Calculated properties

Task: estimate the HISS result for Pd₆GeSi₂ (#189).
Answer: calculated energy band gap 0.00 eV

Task: estimate the OFR2 result for AgH₃N₃C₃O₃Cl (#160).
Answer: calculated energy band gap 3.98 eV